{"formula": "monoclinic HfO2", "sg": "P21/c", "case": "Si on Hf's site next to Sn on Hf's site, charge -2, C1 symmetry", "xc": "HSE06 at r²SCAN's lattice", "remark": "the structure may be metastable in r2SCAN", "mean distance from Si to 3 O neighbours (for the defect's Si) [Å]": 1.648}
{"formula": "InGaZnO4 with an amorphous structure", "case": "24 Zn atoms, defect-free, quenched sample 6", "xc": "r2SCAN", "remark": "not checked against measurements; a learned potential made the glass", "standard deviation over atoms of the initial-state Zn 1s shift [eV]": 0.30, "lowest initial-state Zn 1s binding-energy shift (relative to their mean) [eV]": -0.49, "highest initial-state Zn 1s binding-energy shift (relative to their mean) [eV]": 0.49}